{"formula": "amorphous InGaZnO4 with a low mass density of 4.75 g cm⁻³", "case": "24 Ga atoms, defect-free quenched configuration #2", "xc": "r2SCAN with semicore states", "remark": "such values missed their lab check; a learned potential made the glass", "mean absolute ⁷¹Ga quadrupolar coupling constant C_Q over all sites [MHz]": 20.2}